Computed values

amorphous In-Ga-Zn oxide (In:Ga:Zn = 2:1:3), O atom (bonded to 1 Ga and 3 Zn; to 1 In and 3 Zn without the defect; 1.70 Å from the defect) at an O vacancy (charge 0; the missing O was bonded to 1 In, 1 Ga and 2 Zn; nearest metals Zn at 1.7 Å, In at 1.7 Å, Ga at 2.0 Å, Zn at 2.4 Å and Zn at 3.5 Å) by DFT (r2SCAN) (remark: not checked against measurements; a learned potential made the glass; it may ionize in a larger cell; includes a lasting rearrangement of the glass; with the core hole its sign may differ) → O 1s binding energy shift in the initial-state approximation, relative to the O mean in the pristine film 0.44 eV, initial-state chemical shift of the O 1s XPS binding energy from the same atom's defect-free value 0.45 eV
single Ir_ad on Si(111) with all top-layer Si atoms singly F-terminated by r²SCAN+rVV10 (remark: an idealized termination) → d$_{min}$(adatom–Si) at the saddle point of the lowest-energy hopping path 2.21 angstrom, perpendicular height at the transition state for the most favourable hop, referenced to the clean surface's highest atom -0.68 angstrom, magnitude of the adatom's Hirshfeld magnetic moment (spin only) at the easiest hop's transition state 0.44 μB
aqueous Si(OH)$_{3}$-OSiH$_{3}$ + NH$_{3}$ reaction (Si–O cleavage, SiO$_{2}$ cluster model), 3 further explicit waters, etchant at 1 mol/L, associative path by LC-ωPBE-D3(BJ)/SMD//B3LYP-D4 (remark: this method missed its lab check) → ΔG of the reactant complex vs. separated reactants (25 °C) 23.7 kJ/mol, G$_{rel}$ of the 1st TS (forming Si–N bond, 25 °C, zero at separated reactants) 55.1 kJ/mol, G(adduct intermediate) − G(separated reactants) at 25 °C 41.0 kJ/mol, ΔG$_{TS2}$ relative to the free reactants (Si-O breaking, T = 25 °C) 115.3 kJ/mol, Gibbs free energy of the product complex relative to the separated reactants at 25 °C 78.6 kJ/mol
gas-phase dissociation In(allyl)Me2⁺ → In(allyl)Me⁺ + CH3 by ωB97M-V//ωB97X-D3(BJ) (remark: not checked against measurements) → ΔE of dissociation at 0 K 1.50 eV